Ni3AlBi in P-6m2
functional: r2SCAN+rVV10
calculated Eg: 0.00 eV

Sn₂Si₃Ge₅ in No. 119, -2.4% biaxial strain in the (001) plane
functional: GGA-PBEsol
remark: doubtful: the gap is so narrow that the bands may be crossed or inverted
calculated Eg: 0.05 eV

marcasite FeS2 in Pnnm, +2% biaxial strain in the (001) plane
functional: GGA-PBEsol
calculated Eg: 0.76 eV

YSc₂GaN₄ in No. 12
functional: PBE0
calculated Eg: 2.30 eV

HTaO3 in R3c
functional: PBE0@PBE
calculated Eg: 4.95 eV
lab value: HTaO3 (phase not stated): optical gap 4.7 eV (powder, described as N-doped, UV-vis diffuse reflectance)

ZnSe in No. 129
functional: optB88-vdW
calculated Eg: 1.81 eV
lab value: ZnSe (F-43m): band gap 2.8 eV (0 K)

L12 Pt₃Ge in No. 221
functional: SCAN
calculated Eg: 0.00 eV

In₃GaN₃Sb in No. 25
functional: PBE+D3(BJ)
calculated Eg: 0.00 eV

MoAsBr in No. 160, at 1 GPa
functional: GW (G0W0@PBE)
calculated Eg: 0.65 eV

InYAl₂N₄ in No. 111
functional: GGA-PBE
calculated Eg: 1.26 eV

Sr₃Mn₂O₇ in No. 139
functional: GGA-PBEsol
calculated Eg: 0.00 eV

Mo4S3O5, sheet
functional: PBE0@PBE
calculated Eg: 2.52 eV

Ge3Si3N8 in C2, -2.4% biaxial strain in the (010) plane
functional: GGA-PBEsol
calculated Eg: 2.86 eV

Y₂STe₂ in No. 187
functional: HSEsol
calculated Eg: 1.47 eV

In₃GaSe₄ in No. 156
functional: HSE06@PBE
calculated Eg: 0.96 eV

KAgSiF₆ in No. 216
functional: PBE0@PBE
calculated Eg: 6.27 eV

HfNbO₄ in No. 59
functional: GGA-PBE
calculated Eg: 0.00 eV

ferroelectric LiNbO₃, +2.4% uniaxial strain along [0001], other dimensions held
functional: GGA-PBE
calculated Eg: 3.51 eV
lab value: unstrained LiNbO3 (R3c): optical gap 3.8 eV (single crystal, approximate, absorption edge at 330 nm)

InGa2PAs2 in Imm2, -3% biaxial strain in the (001) plane, other dimensions held
functional: HSE06@PBE
calculated Eg: 1.45 eV

HfWO₅ in No. 107
functional: revTPSS
calculated Eg: 1.59 eV

SrAl₂ZrO₆ in No. 123, at 2 GPa
functional: HSE06@PBE
calculated Eg: 3.64 eV

SnGeTe₂ in No. 8
functional: HSE06@PBE
calculated Eg: 0.74 eV

Rb2AuInI6 in Fm-3m
functional: SCAN
calculated Eg: 0.00 eV

Hf₂ZrSSe₅ in No. 156, -1.6% biaxial strain in the (0001) plane
functional: vdW-DF-C09
remark: doubtful: the gap is so narrow that the bands may be crossed or inverted
calculated Eg: 0.11 eV